Simulation summary

compound, symmetry, system, method, highest spin moment of any atom [μB]
C12H11Cl3CoN6, P-1, at 1 GPa, r2SCAN+rVV10, 2.457